DFT results

We ran r2SCAN on CsAg2F5 (I41md) (bands: r2scan) and found that its width W of the frontier d bands is 1.74 eV, its strongest hopping in the frontier d bands is 0.229 eV and its spread of the frontier d orbitals' levels is 0.60 eV. We ran PBEsol on Li3CrF6 (P-31c) and found that its width W of the frontier d bands is 0.11 eV, its strongest hopping in the frontier d bands is 0.014 eV and its spread of the frontier d orbitals' levels is 0.01 eV. When RaVHO2 (Cmcm) (bands: r2scan) is calculated with r2SCAN, the width W of the frontier d bands is 3.41 eV, the strongest hopping in the frontier d bands is 0.783 eV and the spread of the frontier d orbitals' levels is 0.77 eV. We ran r2SCAN on TiCl3 (C2/c) (bands: r2scan) and found that its width W of the frontier d bands is 1.07 eV, its strongest hopping in the frontier d bands is 0.160 eV and its spread of the frontier d orbitals' levels is 0.15 eV. We ran PBEsol on AgSe2O5 (C2/c) and found that its width W of the frontier d bands is 1.11 eV, its strongest hopping in the frontier d bands is 0.222 eV and its spread of the frontier d orbitals' levels is 0.00 eV. We ran r2SCAN on Cs2VBr6 (I4/mmm) (bands: r2scan) and found that its width W of the frontier d bands is 0.32 eV, its strongest hopping in the frontier d bands is 0.035 eV and its spread of the frontier d orbitals' levels is 0.02 eV. When zircon-type YCrO4 is calculated with PBEsol, the width W of the frontier d bands is 1.09 eV, the strongest hopping in the frontier d bands is 0.088 eV and the spread of the frontier d orbitals' levels is 0.04 eV. When LiRuO3 (R3c) (bands: r2scan) is calculated with r2SCAN, the width W of the frontier d bands is 2.64 eV, the strongest hopping in the frontier d bands is 0.361 eV and the spread of the frontier d orbitals' levels is 0.22 eV.